Computed values

Calculations on baddeleyite-type TiO2 (P21/c) with DFT-HSE06 yield an elastic Debye temperature of 722.1 K. When TiO2 (tetragonal) is measured, the Debye temperature is 760 K (single crystal).
With DFT-r2SCAN, we obtain for HfZrTi2Nb4Ge4 (Amm2) a volume of 17.7 Å³ per atom.
Calculations on pyrite-type PtO2 (biaxially strained by +2.4% in the (111) plane) with DFT-PBEsol yield an energy relative to the unstrained cell of 15.63 meV/atom and a mean in-plane stress, positive in tension of 10.62 GPa.
With PET-OMat-S (machine-learned potential), we obtain for monoclinic RhCo6 (#12) a volume of 11.4 Å³ per atom.